crystal  system  theory  remark  BDE(0 K) [eV]
the gas-phase dissociation Hmmp → CH3OCHC(CH3)2OH + H  parent molecule: 1-methoxy-2-methyl-2-propanol  PBE0-D3(BJ)//ωB97X-D3(BJ)  not checked against measurements  3.90
gas-phase dissociation SiH2Et2 → SiHEt2 + H  -  B2GP-PLYP-D3(BJ)//ωB97X-D3(BJ)  not checked against measurements  3.87
gas-phase dissociation SiH(NHtBu) → SiH + NHtBu  -  ωB97M-V//ωB97X-D3(BJ)  not checked against measurements  4.38
gas-phase dissociation TiCp(OH) → Ti(OH) + Cp  -  ωB97M-V//ωB97X-D3(BJ)  not checked against measurements; a ground state's spin is unsure  4.53
reaction CHF2CF2CH2F(g) → CHF2CFCH2F(g) + F(g)  parent molecule: 1,1,2,2,3-pentafluoropropane  CCSD(T)//ωB97X-D3(BJ)  not checked against measurements  5.06
gas-phase dissociation InHEt2 → InHEt + C2H5  -  CCSD(T)//ωB97X-D3(BJ)  not checked against measurements  2.50
reaction W(CO)3(PH3)(g) → W(CO)3(g) + PH3(g)  -  ωB97M-V//ωB97X-D3(BJ)  not checked against measurements  1.52
reaction RuBr3(g) → RuBr2(g) + Br(g)  -  CCSD(T)//ωB97X-D3(BJ)  not checked against measurements  1.95